formula  space group  functional  result
Ba2SiSeS4  Cm  GGA-PBEsol  mean Se NN distance 2.231 angstrom; mean S NN distance 2.141 angstrom
Zn2CaCs2Se4  C2/m  HSE06 hybrid DFT  mean Se NN distance 2.483 angstrom
Sn2SiSe3S  Cm  HSE06 hybrid DFT  mean Se NN distance 2.272 angstrom; mean S NN distance 2.148 angstrom
In4Se5S3  Cm  rVV10  mean Se NN distance 2.484 angstrom; mean S NN distance 2.485 angstrom
LaInZnSe3  P21/m  HSE06 hybrid DFT  mean Se NN distance 2.651 angstrom
lanthanum diselenide (LaSe2)  P2_1/c  HSE06 hybrid DFT  mean Se NN distance 2.726 angstrom
CuAgBaSeS  C2/m  HSE06 hybrid DFT  mean Se NN distance 2.288 angstrom; mean S NN distance 2.182 angstrom
NbTl2CsTe2Se2  Fmm2  HSE06 hybrid DFT  mean Se NN distance 2.368 angstrom
Cs4CrSeS3  Cm  HSE06 hybrid DFT  mean Se NN distance 2.365 angstrom; mean S NN distance 2.194 angstrom
InYSe2S  Cm  HSE06+D3  mean Se NN distance 2.668 angstrom; mean S NN distance 2.472 angstrom
NbRb3SeSTe2  Cm  HSE06 hybrid DFT  mean Se NN distance 2.376 angstrom; mean S NN distance 2.226 angstrom
La2SeSO2  Cmc2_1  GGA-PBEsol  mean Se NN distance 2.263 angstrom